Simulation summary

| formula | system | theory | remark | C44 [GPa] | C55 [GPa] | C66 [GPa] |
|---|---|---|---|---|---|---|
| polar orthorhombic (Pca21) HfO2 with C on 3.12% of the anion sites and compensating vacancies on 3.12% of the O sites | stress-free, Hf32C2O60 cell, single domain, axis 1 the long one and 3 along the polarization as counted from fluorite | DFT-LDA | not checked against measurements | 87 | 93 | 129 |
| polar Pca2₁ phase of Hf0.5Zr0.5O2 with 3.12 cat.% La and H on 1.56% of anion sites | mechanically free, single Zr16Hf15LaO63H SQS, monodomain, long axis as 1, polarization as 3, sign of P taken from the fluorite reference | r²SCAN | not checked against measurements | 89 | 84 | 122 |
| polar orthorhombic Hf0.5Zr0.5O2 (Pca2₁) with N on 3.12% of anion sites, charge-compensated by vacancies on 1.56% of O sites | ε_biax = -2%, (001) film, one Hf16Zr16O61N2 SQS, monodomain, axes: 1 long, 3 along P (P = 0 in fluorite) | GGA-PBEsol | not checked against measurements | 83 | 93 | 133 |
| HfO2:Tb (Pca2₁, 6.25% cation-site substitution, 1.56% of O sites vacant for charge balance) | mechanically free, single Hf30Tb2O63 SQS, monodomain, long axis as 1, polarization as 3, sign of P taken from the fluorite reference | GGA-PBEsol | not checked against measurements | 85 | 80 | 117 |
| Hf0.5Zr0.5O2 (polar orthorhombic, Pca2_1) co-doped with Gd on 6.25% and Si on 3.12% of cation sites, with charge-compensating vacancies on 1.56% of the O sublattice | mechanically free, single Zr15Hf14Gd2SiO63 SQS, monodomain, long axis as 1, polarization as 3, sign of P taken from the fluorite reference | r2SCAN+rVV10 | not checked against measurements | 73 | 69 | 108 |
| non-centrosymmetric orthorhombic Pca21 ZrO2 co-substituted with N on 1.56% of the anion positions and Cl on 1.56% of the anion positions | fully relaxed (zero stress), Zr32O62NCl supercell, single ferroelectric domain, Voigt axes 1 ∥ long lattice vector and 3 ∥ P counted from fluorite | DFT-LDA | not checked against measurements | 83 | 91 | 126 |
| polar orthorhombic (Pca21) HfO2 with Ca on 3.12% of the cation sites, compensating vacancies on 1.56% of the O sites and uncompensated vacancies on 3.12% of the O sites | stress-free, one quasi-random Hf31CaO61 cell, single domain, axis 1 the long one and 3 along the polarization as counted from fluorite | r²SCAN | not checked against measurements | 89 | 82 | 120 |
| polar orthorhombic (Pca21) ZrO2 with Sr on 6.25% of the cation sites and Nb on 12.5% of the cation sites | stress-free, one quasi-random Zr26Nb4Sr2O64 cell, single domain, axis 1 the long one and 3 along the polarization as counted from fluorite | r²SCAN | not checked against measurements | 72 | 59 | 93 |
| polar orthorhombic (Pca21) HfO2 with Tb on 18.8% of the cation sites and compensating vacancies on 4.69% of the O sites | stress-free, one quasi-random Hf26Tb6O61 cell, single domain, axis 1 the long one and 3 along the polarization as counted from fluorite | r²SCAN | not checked against measurements; the polar phase is strongly distorted | 74 | 62 | 80 |
| polar Pca2₁ phase of Hf0.5Zr0.5O2 with 3.12 cat.% Ga and F on 1.56% of anion sites | mechanically free, single Zr16Hf15GaO63F SQS, monodomain, long axis as 1, polarization as 3, sign of P taken from the fluorite reference | GGA-PBEsol | not checked against measurements | 80 | 81 | 120 |
| polar orthorhombic (Pca21) ZrO2 with Ga on 3.12% of the cation sites and V on 3.12% of the cation sites | stress-free, one quasi-random Zr30GaVO64 cell, single domain, axis 1 the long one and 3 along the polarization as counted from fluorite | GGA-PBEsol | not checked against measurements | 72 | 68 | 100 |
| polar orthorhombic Hf0.5Zr0.5O2 (space group Pca2_1) with 6.25% of the cations replaced by Mg and 12.5% by Ta | mechanically free, single Hf13Zr13Ta4Mg2O64 SQS, monodomain, long axis as 1, polarization as 3, sign of P taken from the fluorite reference | GGA-PBEsol | not checked against measurements | 81 | 80 | 118 |
| polar orthorhombic ZrO2 (space group Pca2_1) with 12.5% of the cations replaced by Sc and 6.25% by W | mechanically free, single Zr26Sc4W2O64 SQS, monodomain, long axis as 1, polarization as 3, sign of P taken from the fluorite reference | DFT-LDA | not checked against measurements | 83 | 85 | 120 |
| Hf0.5Zr0.5O2:Pr (Pca2₁, 6.25% cation-site substitution, 1.56% of O sites vacant for charge balance) | mechanically free, single Hf15Zr15Pr2O63 SQS, monodomain, long axis as 1, polarization as 3, sign of P taken from the fluorite reference | HSE | not checked against measurements | 88 | 73 | 110 |
| HfO2:La (Pca2₁, 6.25% cation-site substitution, 1.56% of O sites vacant for charge balance) | ε_biax = +3%, (111) film, one Hf30La2O63 SQS, monodomain, axes: 1 long, 3 along P (P = 0 in fluorite) | GGA-PBEsol | not checked against measurements | 70 | 21 | 69 |
| polar orthorhombic (Pca21) HfO2 with La on 3.12% of the cation sites and H on 1.56% of the anion sites | stress-free, one quasi-random Hf31LaO63H cell, single domain, axis 1 the long one and 3 along the polarization as counted from fluorite | r2SCAN+rVV10 | not checked against measurements | 97 | 95 | 134 |
| Pca2_1 ZrO2:Mg with 3.12% Mg on the cation sublattice and 1.56% compensating plus 3.12% uncompensated V_O on the O sublattice | mechanically free, single Zr31MgO61 SQS, monodomain, long axis as 1, polarization as 3, sign of P taken from the fluorite reference | DFT-LDA | not checked against measurements | 73 | 79 | 110 |
| non-centrosymmetric orthorhombic Pca21 ZrO2 co-substituted with N on 3.12% of the anion positions and Cl on 3.12% of the anion positions | fully relaxed (zero stress), Zr32O60N2Cl2 supercell, single ferroelectric domain, Voigt axes 1 ∥ long lattice vector and 3 ∥ P counted from fluorite | HSE | not checked against measurements | 83 | 76 | 113 |